At the PBEsol on HSE06 geometries level, the Ni_Si defect in 3C-SiC (3C polytype, charge +1, spin 1/2, about C3v symmetry, nucleus: Si with 4 C at 1.87 to 1.89 Å, 3.13 Å from the atom with the most spin, mean of 3 alike) (remark: the isotropic part lacks core polarization) shows a ²⁹Si isotropic hf coupling (Axx + Ayy + Azz)/3 of -11.6 MHz and an anisotropic part b of the silicon-29 hyperfine interaction (where A∥ = a + 2b) of -1.99 MHz.
At the r2SCAN on HSE06 geometries level, Fe_i-Au_Si in diamond cubic Si (charge +1, spin 1, about Cs symmetry, nucleus: Si with 4 Si at 2.34 to 2.40 Å and 1 Fe at 2.57 Å, 2.57 Å from the atom with the most spin) (remark: may be spin-contaminated; the isotropic part lacks core polarization) shows a ²⁹Si isotropic hf coupling (Axx + Ayy + Azz)/3 of -17.2 MHz and an anisotropic part b of the silicon-29 hyperfine interaction (where A∥ = a + 2b) of 2.19 MHz.